When Ba3SrTi4O10 (space group I4/mmm) is calculated with r²SCAN, the cell volume per atom is 14.1 Å³ per atom.

When La3Pt2N3P2 (space group I4/mmm) is calculated with GGA-PBEsol, the cell volume per atom is 16.7 Å³ per atom.

We ran optB88-vdW on CHN (space group I4mm) and found that its cell volume per atom is 12.6 Å³ per atom.

When SrCoPdO6 (space group P-31m) (-1% [0001] uniaxial strain) is calculated with r²SCAN, the cell volume per atom is 13.0 Å³ per atom.